Calculated properties

crystal	case	method	remark	result
the aqueous oxidation of the Si-P bond of SiH2(OH)-PH2 (a cluster model of phosphorus-doped silicon) by H2SO5	3 further explicit waters, etchant at 1 mol/L, its parts already together, multistep oxidation	ωB97M-V/SMD//B3LYP-D4	this method missed its lab check	electronic energy of the third intermediate relative to the separated reactants (adduct after the oxidant has split) -401.8 kJ/mol; electronic energy of the fourth transition state relative to the separated reactants (Si-P breaks) -401.9 kJ/mol; electronic energy of the product complex relative to the separated reactants -468.4 kJ/mol
aqueous oxidation of the Si-B bond of SiH2(OH)-BH3⁻ (a cluster model of boron-doped silicon) by H2SO5	nonconcerted oxidation, 3 additional explicit H₂O, 1 M preformed etchant complex	ωB97M-V/SMD//B3LYP-D4	this method missed its lab check	electronic energy of the third intermediate relative to the separated reactants (adduct) -66.9 kJ/mol; electronic energy of the product complex relative to the separated reactants -560.4 kJ/mol
Si–N hydrolysis at SiF2-NH in cyclic SiF2NH(SiH2NH)3 (silicon nitride cluster model, aq, H3PO4-assisted)	associative pathway, 3 additional explicit waters, etchant concentration 1 mol/L	ωB97M-V/SMD//B3LYP-D4	this method missed its lab check	electronic energy of the third intermediate relative to the separated reactants (adduct) -74.3 kJ/mol; electronic energy of the fourth transition state relative to the separated reactants (H transfer) -55.9 kJ/mol; electronic energy of the fourth intermediate relative to the separated reactants (adduct) -102.7 kJ/mol; electronic energy of the fifth transition state relative to the separated reactants (2 H transfers) -98.1 kJ/mol; electronic energy of the fifth intermediate relative to the separated reactants (adduct) -123.1 kJ/mol; electronic energy of the sixth transition state relative to the separated reactants (3 H transfers) -64.9 kJ/mol